Calculations on the pre-reaction complex of the gas-phase protolysis In(CH3)3 + HCOOH → In(HCOO)(CH3)2 + CH4 (calculated as a singlet) with ωB97M-V//ωB97X-D3(BJ) (remark: not checked against measurements) yield an enthalpy at 298 K relative to the separated reactants of -49.2 kJ/mol. Calculations on the In_Ru defect in B2 RuAl [Pm-3m] with r2SCAN (remark: not checked against measurements) yield a relaxation volume of 7.9 Å³, a slope of the formation energy with tensile biaxial strain in the (001) plane of -117 meV/% and a slope of the formation energy with tensile strain under uniaxial stress along [100] of -40 meV/%. With r2SCAN, we obtain for wurtzite Al0.67Sc0.33N doped with Zn on 18.8% of cation sites and charge-compensated by vacancies on 6.25% of the N sites (σ = 0, Al23Sc16Zn9N45 SQS (one configuration), homogeneous P reversal, wurtzite → h-BN-like → inverted wurtzite) (remark: not checked against measurements) a switching barrier of 49.5 meV per formula unit and an energy of the reversed state relative to the start, with the dopants left in place of 3.9 meV per formula unit. With optB88-vdW//rev-vdW-DF2, we obtain for the reaction PF* → F* + P* on Si-terminated IrSi(011) (axes b < a < c) (remark: the same calculation in rev-vdW-DF2 missed its lab check) an activation barrier from the adsorbed reactant of 0.13 eV. With harmonic transition-state theory on optB88-vdW//rev-vdW-DF2, we obtain for the fragmentation of surface-bound Rh(CO)4 into surface-bound Rh(CO)3 and CO on the (111) face of rhodium initially covered by 4.0 CO/nm² (supercell area of 1.01 nm²) (remark: the same calculation in rev-vdW-DF2 missed its lab check on clean surfaces' barriers) a log10 of the backward rate constant in s⁻¹ (300 °C, per site at unit coverages) of 9.0. Calculations on the Co_Hf defect in monoclinic HfO2 [P21/c] (μ_tot(q = +2) = 3 μB, μ_tot(q = +1) = 2 μB, q = +1 in a metastable atomic configuration) with r2SCAN (remark: the same atoms are lower as another defect; the spin is unsure; one charge would lose its carrier to a band; the host itself traps this carrier about as well; this method missed its lab check) yield a transition level above valence band (+2/+1) of -0.01 eV and a transition level below conduction band (+2/+1) of 4.60 eV. With ωB97M-V//ωB97X-D3(BJ), we obtain for the unimolecular decomposition of the isolated Fe(CO)4(PH3) cation to Fe(CO)4 + PH3⁺ (remark: not checked against measurements; the double hybrid and the other functionals disagree; a ground state's spin is unsure) a dissociation energy at 0 K of 4.21 eV. Calculations on gaseous Zr(SH)4 (name: tetrakis(sulfanyl)zirconium) with ωB97X-D3(BJ) yield a Zr-S distance (center to ligand) of 2.410 Å, a smallest S-Zr-S angle of 109 degrees and a largest S-Zr-S angle of 110 degrees. With DD-PBE0 on HSE06 geometries, we obtain for Li on Ga's site in wurtzite GaN [P63mc] (charge +1, spin 3/2, about Cs symmetry, nucleus: Ga with 4 N at 1.92 to 1.95 Å, 1.95 Å from the atom with the most spin, mean of 4 alike) (remark: a lower, rearranged state exists; the ground state is unsure) a quadrupole coupling eQVzz/h of ⁶⁹Ga of 12.7 MHz and a net spin on the atom (in its Voronoi cell) of -0.005 electrons. With DD-PBE0, we obtain for an O vacancy in amorphous In-Ga oxide (In:Ga = 2:1) (180-atom sample no. 6, Fermi level at the conduction band minimum, against ½O2) (remark: a learned potential made the glass; not checked against measurements; corrected for the glass's own relaxation) a formation energy at the most stable site (charge +2) of 2.07 eV. With HSE06, we obtain for Pb on Zr's site in monoclinic ZrO2 [P21/c] (in its lowest form at each charge) (remark: not checked against measurements) a lowest principal value of the elastic dipole (positive if it expands the crystal) (charge 0) of 3.7 eV, a middle principal value of the elastic dipole (positive if it expands the crystal) (charge 0) of 5.2 eV and a highest principal value of the elastic dipole (positive if it expands the crystal) (charge 0) of 6.8 eV. With PBEsol on r2SCAN geometries, we obtain for glide on (0001) with slip vector 1/3[1-100] in zinc oxide ZnO [P63mc] (glide-set plane, p-type with a carrier density of 10×10²⁰ cm^-3) (remark: not checked against measurements) a unstable stacking fault energy (relaxed only along the normal) of 928 mJ/m² and a fault energy after the whole slip (relaxed only along the normal) of 52.9 mJ/m². With scalar-relativistic PBE0, we obtain for an isolated Sc⁰–Cs⁰ atom pair (collision treated classically, repulsive wall only, lowest state found, as a function of relative translational energy) (remark: not checked against measurements) a momentum-transfer cross section (at 100 eV) of 5.08 Å², a momentum-transfer cross section (at 300 eV) of 3.00 Å², a momentum-transfer cross section (at 1000 eV) of 1.49 Å² and a momentum-transfer cross section (at 3000 eV) of 0.752 Å². Calculations on free-standing GaSe monolayer with Te at the Se site with rev-vdW-DF2 yield a most stable charge with Fermi level in mid gap of 0.00 e. With ωB97X-D3(BJ), we obtain for the gas-phase reaction Ni(allyl)Cp + AlH(CH3)2 → NiHCp + Al(CH2CHCH2)(CH3)2 (remark: spin-contaminated) a transition-state entropy at 298 K and 1 bar (relative to the separated reactants, singlet path, step 1 of 2) of -179.1 J/(mol K) and a zero-point contribution to the transition-state enthalpy (relative to the separated reactants, singlet path, step 1 of 2) of 3.1 kJ/mol. Calculations on the gas-phase reaction BH2(NEtMe) → BH2(NHMe) + C2H4 with PBE0-D3(BJ) yield a magnitude of the transition state's imaginary frequency of 2197 cm-1, a C-H distance in the transition state (breaking bond) of 1.424 Å, a N-C distance in the transition state (breaking bond) of 1.994 Å and a N-H distance in the transition state (forming bond) of 1.349 Å. Calculations on a single Mo adatom on Mo(110) under 1.5% of biaxial compression with transition-state theory on PBEsol with r2SCAN+rVV10's prefactor (remark: not checked against measurements) yield a rate per path of hopping in the easiest direction (25 °C) of 200 s⁻¹, a rate per path of hopping in the easiest direction (100 °C) of 20000 s⁻¹, a rate per path of hopping in the easiest direction (250 °C) of 4e+06 s⁻¹ and a rate per path of hopping in the easiest direction (400 °C) of 7.4e+07 s⁻¹. With r2SCAN+rVV10, we obtain for the reaction AsH3(g) → AsH2* + H* (dissociative adsorption; AsH2 goes to the Ga atom and H to the As atom) at two bonded surface atoms (bare Ga and bare As) on unpassivated clean GaAs(110) surface (1.35 nm² supercell) a zero-point correction to the activation barrier (from the adsorbed state) of -0.10 eV, a zero-point correction to the transition-state energy (relative to the separated reactants) of -0.04 eV, a zero-point correction to the adsorption energy before reaction of 0.06 eV and a zero-point correction to the reaction energy (from the separated reactants to the product) of 0.04 eV. Calculations on Al–O bond cleavage by HF in the aluminum silicate cluster model Al(OH)2(H2O)-OSi(OH)3 in aqueous solution (3 additional explicit waters, etchant concentration 1 mol/L, via initial coordination of the entering group to the metal) with ωB97M-V/SMD//B3LYP-D4 (remark: this method missed its lab check; includes the metal's uptake of water; the metal may hold too few waters; forms with a further bridge, which can be much lower, were left out) yield a Gibbs energy of the reactant complex relative to the separated reactants (25 °C) of -10.9 kJ/mol, a Gibbs energy of the first transition state relative to the separated reactants (Al-F forms and H transfer, 25 °C) of 13.0 kJ/mol, a Gibbs energy of the first intermediate relative to the separated reactants (with the bond whole and a new group other than water on the metal, 25 °C) of -45.6 kJ/mol, a Gibbs energy of the second transition state relative to the separated reactants (H transfer, 25 °C) of -15.2 kJ/mol, a Gibbs energy of the second intermediate relative to the separated reactants (with the bond whole and a new group other than water on the metal, 25 °C) of -24.2 kJ/mol and a Gibbs energy of the third transition state relative to the separated reactants (Al-O breaks, 25 °C) of -4.0 kJ/mol. With RPBE, we obtain for a single adsorbed W atom on W(110) surface-alloyed with Ta to 25% of the top layer (remark: the same calculation in r2SCAN+rVV10 missed its lab check on metal adatoms; the added element's arrangement is assumed) an adsorption energy from the free atom (negative if bound) of -6.515 eV. Calculations on the yttrium rhenium carbide Y2ReC2 [Pnma] (lattice parameters b < a < c) with r2SCAN yield a lattice constant a of 6.573 Å, a lattice constant b of 5.118 Å and a lattice constant c of 9.888 Å. Calculations on the reaction cyclo[CH2CH2CH2CH2CH]* → cyclo[CH2CH2CH2CHCH]* + H* on Si-terminated ZrSi2(021) (axes c < a < b) with harmonic transition-state theory on r2SCAN+rVV10//rev-vdW-DF2 (remark: the same calculation in rev-vdW-DF2 missed its lab check on barriers) yield a log10 of the forward rate constant in s⁻¹ (200 °C) of -2.0, a log10 of the forward rate constant in s⁻¹ (300 °C) of 0.5, a log10 of the forward rate constant in s⁻¹ (400 °C) of 2.3 and a log10 of the backward rate constant in s⁻¹ (300 °C, per site at unit coverages) of 0.4. With DD-r2SCAN, we obtain for the Mg_Cu defect in cuprite Cu2O (lowest formation energy configuration for each q) (remark: not checked against measurements) a transition level above valence band (+1/0) of 1.34 eV, a pressure coefficient of the transition level's height above the valence band (+1/0) of 10 meV/GPa and a pressure coefficient of the transition level's depth below the conduction band (+1/0) of 11 meV/GPa. With ωB97M-V/SMD//B3LYP-D4, we obtain for the aqueous cleavage of the Si-N bond of Si(NHSiH3)(NH2)2-NH2 (a cluster model of silicon nitride) by F⁻ (3 further explicit waters, etchant at 1 mol/L, associative path) (remark: this method missed its lab check) a Gibbs energy of the product complex relative to the separated reactants (25 °C) of -6.4 kJ/mol. With ωB97M-V//ωB97X-D3(BJ), we obtain for the gas-phase ion-pair formation e⁻ + AlCl2(OiPr) → AlCl2⁻ + OiPr⁺ (rearranged) + e⁻ (remark: not checked against measurements) a thermochemical threshold energy at 0 K of 8.07 eV. Calculations on the Li_Si defect in 4H-SiC (neutral defects on silicon k sites in 4H, 3 unpaired spins each, orientationally averaged) with HSE06 (partly with r2SCAN force constants) + T-matrix and Boltzmann transport (remark: the same calculation in r2SCAN missed its lab check; leaves out scattering by the defect's spin or reorientation; the change in the bonds probably reaches beyond the atoms calculated; rough, as it's largely extrapolated to long waves; from a small supercell, whose images affect the defect strongly) yield a lattice thermal conductivity at 300 K (1e21 defects/cm³) of 68.8 W/(m K). With r2SCAN + Boltzmann transport with electron-phonon scattering, we obtain for B2 MgTl (remark: this method missed its lab check) a phonon-limited resistivity at 295 K of 8.62 μΩ cm and an electron mean free path at 295 K, as ρλ over the phonon-limited resistivity of 10.3 nm. Calculations on the gas-phase dissociative electron attachment e⁻ + ZnMe(CH2SiMe3) → Zn(CH2SiMe3)⁻ + CH3 with PBE0-D3(BJ)//ωB97X-D3(BJ) (remark: not checked against measurements) yield a thermochemical threshold energy at 0 K of 2.01 eV. Calculations on the aqueous Si(NH2)3-NHCH3 + HF + H3O⁺ reaction (Si–N cleavage, SiCN cluster model) (3 more waters included explicitly, 1 mol dm⁻³ etchant with its components already associated, proceeds associatively) with ωB97M-V/SMD//B3LYP-D4 (remark: this method missed its lab check; probably overstates the barrier, as another protonated group would leave first; ωB97M-V's Si-N barriers are far below those from measured etch rates) yield a Gibbs energy barrier at 25 °C (largest rise from the reactants or any minimum reached first) of 40.3 kJ/mol and a log10 of the Eyring rate per bond in s⁻¹ (25 °C, 1 mol/L of preassociated etchant) of 5.7. Calculations on a Ga atom (neighbours O at 1.86, 1.88, 2.01 and 2.14 Å; H at 1.59 Å; nearest metal Ga at 2.86 Å; 1.59 Å from the defect) at an O vacancy holding one H (charge 0; as H on metal; the missing O was bonded to 2 Ga and 1 Zn; nearest metals Ga at 1.9 Å, Ga at 1.9 Å, Zn at 2.0 Å, Ga at 3.6 Å and Ga at 3.6 Å) in amorphous gallium-zinc oxide (1:1 Ga:Zn) with HSE06 on r2SCAN geometries (remark: a learned potential made the glass; it may ionize in a larger cell; this form is never the stable one in HSE06) yield a net s spin on the atom (in its PAW sphere) of 0.028 electrons, a net p spin on the atom (in its PAW sphere) of 0.024 electrons and a net d spin on the atom (in its PAW sphere) of 0.003 electrons. Calculations on a C atom (in C2H6N; bonded to 3 H and N; one of 2 alike) of reacted SiH(NMe2)3 (split into C4H13N2Si (on O) and C2H6N (on Si)) on dehydrated a-SiO2 (strained, exposed Si sites, 1.4 free OH nm⁻²) (at a coverage of 0.69/nm²) with r2SCAN ΔSCF on r2SCAN+rVV10 geometries (remark: its lab check passed, but had no case like this; one small patch, and a learned potential made the glass; the surface is metastable, as it has a lower form; other products may be lower) yield a core-level C 1s binding energy (from the vacuum level of the adsorbate-free surface, calibrated to one measured line) of 291.55 eV. Calculations on a Zr atom (bonded to 3 N and C, and to 3 O of the surface) of intact adsorbed ZrCp(NMe2)3 on bare α-Al2O3(0001) (coverage 0.73 per nm²) with HSE06 ΔSCF on r2SCAN+rVV10 geometries (remark: its lab check passed, but had no case like this; partly dissociated, with a bond stretched by over 18%; its calibration, in a metal, may not carry over; at best metastable, as a reacted form is lower; less sure for a transition metal in a compound) yield a core-level Zr 3d5/2 binding energy (from the vacuum level of the adsorbate-free surface, calibrated to one measured line) of 186.84 eV.